Calculated properties

[r²SCAN+rVV10] hydroxylated β-Ga2O3(010) with 5.8 terminal and 5.8 bridging OH/nm², reaction O-H* + SnMe4 → O-SnMe3* + CH4 (first ligand exchange), periodic surface cell, 1.37 nm²: Sn-O bond length of the newly formed bond in the product = 2.00 Å
[r²SCAN+rVV10] α-cristobalite SiO2(101) with 4.9 single silanols per nm², reaction O-Sn(NMe2)3* + OH → O-Sn(NMe2)2(OH)* + NMe2 (ligand's substitution by a radical; following O-H* + Sn(NMe2)4 → O-Sn(NMe2)3* + HNMe2; the grafted Sn is bonded to one O of the surface), 1.63 nm² cell: Sn-O bond length of the newly formed bond in the product = 1.96 Å
[r²SCAN+rVV10] hydroxylated wurtzite ZnO(0001), with 5.6 bridging OH per nm², reaction O-H* + SnMe(NMe2)3 → O-SnMe(NMe2)2* + HNMe2 (first ligand exchange), 1.08 nm² cell (remark: the polar slab has an unscreened field): Sn-O bond length of the newly formed bond in the product = 2.14 Å
[r²SCAN+rVV10] amorphous Al2O3 film surface with an areal OH density of 7.2/nm², reaction O-H* + SnCl4 → O-SnCl3* + HCl, simulation cell cross-section 1.11 nm² (remark: one patch of a glass that a learned potential made; other bonds change too; the slab has a lower form): length of the new Sn-O bond in the product = 2.05 Å
[r²SCAN+rVV10] β-Si3N4(0001) with NH2 and NH coverages of 6.0 and 6.0 nm⁻², etch step (*N)2(*NH)SnF + H2O(g) → (*N)2SnF(OH)···*NH2 (H2O adding across the Sn-N back bond (to *NH); Sn in place of the reacting Si atom), supercell cross-section 1.50 nm²: length of the newly formed Sn–O bond in the product = 2.02 Å, length of the newly formed N–H bond in the product = 1.04 Å